DFT results

[rev-vdW-DF2] In2MnZnF6 in Fm-3m: magnetic moment = 0.50 μB/atom
[HSE06 hybrid DFT] monoclinic AlBiO3 in Cm: density = 7.899 g/cm³, mean distance to the nearest neighbour = 1.903 Å, lattice constant a = 5.151 Å, lattice constant b = 5.131 Å, lattice constant c = 4.520 Å, β of the conventional cell = 92.19 ° [observed: AlBiO3 (perovskite, R3c): density 8.201 g/cm³ (from unit-cell volume)]
[DFT (PBEsol)] tetragonal Mo5Nb2V in I4/mmm: elastic constant C33 = 436.7 GPa, elastic constant C44 = 78.04 GPa, Poisson's ratio (Hill average) = 0.323, longitudinal speed of sound in a polycrystal = 6.293 km/s, transverse speed of sound in a polycrystal = 3.218 km/s, elastic Debye temperature = 430.6 K
[r2SCAN meta-GGA] tetragonal AlZnCuNi in P4mm: density = 7.335 g/cm³, mean distance to the nearest neighbour = 2.480 Å, lattice constant a = 2.892 Å, lattice constant c = 5.807 Å, mean distance from the Ni site to its 14 nearest neighbours = 2.655 Å
[r2SCAN meta-GGA] RuPSe in P21/c, at 9 GPa (remark: without LO-TO splitting): highest zone-center phonon = 414 cm-1
[PET-OMat-S+D3(BJ) (machine-learned potential)] trigonal Zn2CdSe2Te in P3m1: volume = 26.4 Å³/atom
[r²SCAN+rVV10] HfZr4Se10 in P-3m1: calculated band gap = 0.61 eV
[MS0] cubic ordered Mg0.5Zn0.5Sr in Fm-3m: density of states within about 0.2 eV of the Fermi level = 0.793 states/eV per atom, mean Fermi velocity = 4.996 10⁵ m/s
[r2SCAN meta-GGA] monoclinic MoZr5 in C2/m, +2.4% (001) biaxial strain: volume = 22.4 Å³/atom
[DFT (PBEsol)] monoclinic AgCuB2S2Se2 in C2, +0.8% (010) biaxial strain: energy relative to the unstrained cell = 0.744 meV/atom, mean in-plane stress, positive in tension = 0.916 GPa
[rev-vdW-DF2] Ba4Si2SeS7 in P1 (remark: doubtful): hole mass (harmonic mean over directions) = 0.782 m_e
[DFT (PBEsol)] NaCaYF6 in P3: lowest optical phonon at the zone centre (negative if imaginary) = 76.34 cm⁻¹, mean electronic relative permittivity = 2.432, long-wavelength refractive index (mean over directions) = 1.560, birefringence (extraordinary less ordinary index) = 0.028
[HSE06 hybrid DFT] TaNbSi in Fmmm: density of states within about 0.2 eV of the Fermi level = 0.423 states/eV per atom, shear modulus (Hill average) = 109.9 GPa, Young's modulus (Hill average) = 282.7 GPa, Poisson's ratio (Hill average) = 0.286, longitudinal speed of sound in a polycrystal = 5.942 km/s, transverse speed of sound in a polycrystal = 3.250 km/s
[DFT (PBEsol)] rhombohedral SnHgCl6 in R-3: electron effective mass = 0.40 m_e
[DFT (PBEsol)] hexagonal NiSr in P63/mmc: shear modulus (Hill average) = 21.94 GPa, Young's modulus (Hill average) = 56.81 GPa, elastic constant C11 = 71.10 GPa, elastic constant C12 = 29.83 GPa, elastic constant C13 = 26.33 GPa, elastic constant C33 = 114.6 GPa
[GAM] tetragonal ZrRb2Cl4Br2 in I4/mmm (remark: doubtful): hole mass (harmonic mean over directions) = 1.575 m_e